Simulation summary

AlTi2N MAX phase, Pt atom occupying an Al lattice site, 25% Pt doping by HSE06 => density of states within about 0.4 eV of the Fermi level 0.332 states/eV per atom
Ta5TiC3 (#146) by r2SCAN => density of states within about 0.4 eV of the Fermi level 0.429 states/eV per atom
TiNbMo5 (Fmm2) by PBEsol => density of states within about 0.4 eV of the Fermi level 0.810 states/eV per atom
TiNb2Cu (P4mm), Mo substituting for Ti, 1 in 8 by HSE06 => density of states within about 0.4 eV of the Fermi level 0.736 states/eV per atom
YSi3 (#139), Sn atom occupying a Si lattice site (site 2 of 2), 1-in-24 replacement by LDA => density of states within about 0.4 eV of the Fermi level 0.382 states/eV per atom
Al5CuHf (#123), neutral Cu antisite on the Hf site, cell size N_atoms = 28 by r2SCAN => density of states within about 0.4 eV of the Fermi level 0.351 states/eV per atom
Cr23C6 (#225), N atom occupying a C lattice site, 1-in-6 replacement by PBEsol => density of states within about 0.4 eV of the Fermi level 0.848 states/eV per atom
Fe13Ge3 (#221) by PBEsol => density of states within about 0.4 eV of the Fermi level 0.974 states/eV per atom, spin polarisation near the Fermi level -1.05 %, largest spin moment on one atom 2.477 μB
Ti6Rh7Al16 (Fm-3m), Co substituting for Rh (site 1 of 2), 1 in 7 by PBEsol => density of states within about 0.4 eV of the Fermi level 0.590 states/eV per atom
Ir2BaO6 (#162), neutral O vacancy, cell size N_atoms = 27 by HSE06 => density of states within about 0.4 eV of the Fermi level 0.174 states/eV per atom
tistarite (titanium sesquioxide), Au atom occupying a Ti lattice site, 25% Au doping by r2SCAN => density of states within about 0.4 eV of the Fermi level 0.668 states/eV per atom
NbTa2Ti5 (#42) by r2SCAN+SOC => density of states within about 0.4 eV of the Fermi level 1.260 states/eV per atom
Bi2AuY (#123) by vdW-DF3-opt1 => density of states within about 0.4 eV of the Fermi level 0.490 states/eV per atom
AuLaSrGe (#216), Si atom occupying a Ge lattice site, 1-in-8 replacement by HISS => density of states within about 0.4 eV of the Fermi level 0.209 states/eV per atom
In6Au12Pd (#148) by optB86b-vdW => density of states within about 0.4 eV of the Fermi level 0.300 states/eV per atom
Mo3AsP2 (#155) by r2SCAN => density of states within about 0.4 eV of the Fermi level 0.407 states/eV per atom, energy of mixing from MoP and MoAs in the P-6m2 structure 18.88 meV/atom
D024 Pt3Ti (#194), Mo atom occupying a Ti lattice site (site 1 of 2), 1-in-8 replacement by r2SCAN+SOC => density of states within about 0.4 eV of the Fermi level 0.572 states/eV per atom
fluorite-type cobalt disilicide, Cr atom occupying a Si lattice site, 1-in-16 replacement by HSE03 => density of states within about 0.4 eV of the Fermi level 0.294 states/eV per atom
SrNi2Si2N (I4/mmm), neutral Ni vacancy, 30-atom cell by PBEsol => density of states within about 0.4 eV of the Fermi level 0.331 states/eV per atom
Ir2Fe (#15), neutral C interstitial defect, cell size N_atoms = 48 by PBEsol => density of states within about 0.4 eV of the Fermi level 1.125 states/eV per atom, net spin moment of the cell 0.000 μB, largest spin moment on one atom 1.943 μB
quaternary Heusler CrFeCoGa (F-43m) by PBEsol => density of states within about 0.4 eV of the Fermi level 1.001 states/eV per atom, spin polarisation near the Fermi level 77.21 %, largest spin moment on one atom 1.448 μB
RhIr3La2Si4 (#21), In atom occupying a Si lattice site (next to 4 Ir and 1 Si), 1-in-12 replacement by r2SCAN+D3(BJ) => density of states within about 0.4 eV of the Fermi level 0.401 states/eV per atom
AuNi4Sc (#216), Zn atom occupying a Ni lattice site, 25% Zn doping by PBEsol+SOC => density of states within about 0.4 eV of the Fermi level 0.639 states/eV per atom
GaCu3Mg2 (#194) by LDA => density of states within about 0.4 eV of the Fermi level 0.277 states/eV per atom